Simulation summary

Calculations on gaseous AlMe2(PH3) (name: dimethyl(phosphine)aluminium) with ωB97M-V//ωB97X-D3(BJ) yield an aluminum 3p content of the orbital containing the added electron in the fragmented negative ion of 34 %, an aluminum 3s content of the orbital containing the added electron in the fragmented negative ion of 33 %, a carbon 2p content of the orbital containing the added electron in the fragmented negative ion of 10 %, a hydrogen 1s content of the orbital containing the added electron in the fragmented negative ion of 6 %, a carbon 2s content of the orbital containing the added electron in the fragmented negative ion of 4 % and a portion of the attached electron's MO in the fragmented anion not spanned by the occupied free-atom shells of 10 %.